Within r²SCAN+U, FeLiSi2O6 in I-42d, #122 (remark: the magnetic order is undecided) is found to have a net magnetization of 0.00 μB per atom. yttrium carbide (Y9C) in P63/mmc, #194 was studied in r2SCAN, where its theoretical density equals 4.35 g/cm³, its E_hull (compound itself excluded from the hull) equals 51 meV/atom, its cohesive energy (E_coh) equals 4.54 eV per atom and its DOS at the Fermi level equals 0.72 per eV per atom. sodium manganese chromium telluride (NaMnCrTe3) in P-6c2, #188 was studied in r2SCAN, where its net magnetization equals 0.00 μB per atom. Within HSE06, Cs6MgGe8 in Pnnm is found to have a computed E_gap of 1.73 eV. Within r2SCAN, aluminum molybdenum nitride (AlMo4N8) in P-1, #2 (treated as non-magnetic) is found to have a theoretical density of 3.30 g/cm³ and a cohesive energy (E_coh) of 5.43 eV per atom. Within r²SCAN+U, chromium tungsten oxide (CrWO4) in I41md, #109 is found to have a largest atomic magnetic moment of 2.47 μB, a magnetization of 0.73 T and an energy change from FM to the most stable non-FM ordering of 15 meV per magnetic atom. TaReB in Ima2 was studied in r2SCAN, where its cell volume per atom equals 12.5 Å³ per atom. Within r²SCAN+U, manganese iridium oxide (MnIr2O5) in C2/m, #12 (remark: the magnetic order is undecided) is found to have a largest atomic magnetic moment of 4.22 μB, a magnetization of 0.11 T, an absolute DOS spin polarization at EF of 4 % and an energy change from FM to the most stable non-FM ordering of -59 meV per magnetic atom. CuNi4O5 in C2/m was studied in r²SCAN+U, where its largest atomic magnetic moment equals 1.65 μB, its magnetization equals 0.00 T and its energy change from FM to the most stable non-FM ordering equals -105 meV per magnetic atom. Within r2SCAN, Sc4Co3NiIn2 intermetallic in Amm2, #38 is found to have a bulk elastic modulus of 94 GPa. mercury beryllium telluride (HgBeTe2) in I-42d, #122 (light: 638, lifetime: 1, gap: HSE06, bands: semilocal) was studied in a photovoltaic cell's simulation (drift-diffusion, with HSE06's gap and AMSET on r²SCAN's bands), where its ηPV (638 nm laser illumination) equals 44.5 %, its open-circuit voltage under 638 nm laser illumination equals 1.17 V, its Jsc/Pin (638 nm laser) equals 458 mA/W and its FF (laser, λ = 638 nm) equals 83 %. scandium chromium fluoride (ScCrF5) in P21/m, #11 was studied in r²SCAN+U (remark: the magnetic order is undecided), where its net magnetization equals 0.57 μB per atom. When PbSe (Fm-3m) is measured, the band gap is 0.28 eV (cubic, direct). rock-salt PbSe in Fm-3m, #225 was studied in G0W0 with spin-orbit coupling, where its computed E_gap equals 0.31 eV. NbCr4Al7 in P4/mmm was studied in r2SCAN, where its computed E_gap equals 0.00 eV. Within the RPA on formation and cohesion (on r²SCAN's orbitals), SrPdF6 in R-3 is found to have a random-phase-approximation (RPA) formation energy of -2.41 eV per atom and a RPA atomization energy per atom of 3.59 eV per atom. Within r²SCAN+rVV10, NbRuWTe6 in Cm is found to have a cell volume per atom of 26.6 Å³ per atom. Within r²SCAN+rVV10, CrHo2O2S4 in P-3m1, #164 is found to have a heat of formation of -2.25 eV per atom. Within r2SCAN, CaSc2Ni in P4/nmm (remark: the magnetic order is undecided) is found to have a largest atomic magnetic moment of 0.54 μB, a magnetization of 0.13 T, an absolute DOS spin polarization at EF of 1 % and an energy change from FM to the most stable non-FM ordering of 2 meV per magnetic atom. CoBe3 intermetallic in Pm-3m, #221 was studied in PBEsol, where its cell volume per atom equals 8.2 Å³ per atom. calcium yttrium antimonide (Ca3Y2Sb4) in Cmcm, #63 was studied in r2SCAN, where its heat of formation equals -1.17 eV per atom. Within r2SCAN, the (111) facet of Sc3Pt4In intermetallic in Pmma, #51 is found to have a surface energy per unit area of 1.32 J/m². columbite-type V2ZnO6 was studied in r²SCAN+rVV10, where its shear elastic modulus equals 67 GPa and its Young's modulus equals 178 GPa. Within PBEsol, cobalt zinc carbide (Co3Zn3C) in Fd-3m, #227 is found to have a heat of formation of 0.05 eV per atom. Cu2GaO4 in Imma was studied in r²SCAN+U+rVV10, where its theoretical density equals 6.16 g/cm³ and its E_hull (compound itself excluded from the hull) equals 74 meV/atom. Within r²SCAN+DMFT at 600 K with a fixed double counting, FeCoPt2 intermetallic in I4/mmm, #139 (double counting: fixed, kelvin: 600) is found to have a DMFT magnetic-ion character of the band-edge states (lesser of the two edge values, 0 if there is no gap or a broad band defines it) of 0.00 %. Within r2SCAN, the (0001) facet of yttrium hafnium hydride (Y2HfH7) in P-3m1, #164 is found to have a WF of 2.89 eV. Within r2SCAN, potassium iron telluride (K4FeTe3) in P-6m2, #187 is found to have a net magnetization of 0.00 μB per atom. Within RPBE, dysprosium scandium germanide (Dy2ScGe2) in P4/mbm, #127 (compare: mixture) (remark: 4f levels left out) is found to have a RPBE band gap of 0.00 eV. Within r²SCAN+U, Hf2ZnCu5Cs4F24 in C2/m, #12 is found to have a cell volume per atom of 16.8 Å³ per atom. Ru3Se5F2 in P21, #4 was studied in r²SCAN+rVV10, where its largest atomic magnetic moment equals 0.84 μB, its magnetization equals 0.00 T and its energy change from FM to the most stable non-FM ordering equals -12 meV per magnetic atom. Ba3Sn4Ge2 in P-3m1 was studied in r2SCAN, where its cell volume per atom equals 33.3 Å³ per atom. copper indium gallium sulfide (Cu2InGaS4) in I-42m, #121 was studied in HSE06, where its computed direct band gap equals 1.43 eV and its computed fundamental gap including spin–orbit effects equals 1.42 eV.